Computed values

At the DFT-PBEsol level, cubic MnFe2Ge (space group F-43m, #216) shows a volume of 11 Å³/atom. According to DFT-r2SCAN, the (010) face of orthorhombic Pd2P (space group Cmc21, #36) (8.3-Å-thick slab) (remark: doubtful: it includes the strain energy of another functional's geometry) has a surface energy of 1.0 J/m2. At the DFT-HSE06 level, a neutral Ge monovacancy (V_Ge) (site 2 of 3) in monoclinic ScGe2 (space group C2/c, #15) (cell size N_atoms = 48) shows a density of states within about 0.4 eV of the Fermi level of 0.351 states/eV per atom. At the DFT-PBEsol level, the (010) surface of wolframite-type GaTaO4 (space group P2/c) (11.2 Å film) shows an electron affinity of 4.4 eV.